First-principles data

| Formula | Space group | Method | Computed smallest direct band-gap energy Eg,dir [eV] | Computed band-gap energy (incl. SOC) [eV] |
|---|---|---|---|---|
| Ba2Cu2HfTe5 | C2/m | HSE06 | 0.50 | 0.05 |